Computed values

Cu2CrScO4 (space group C2/m, monoclinic) by AM05 → maximum local spin moment 2.745 μB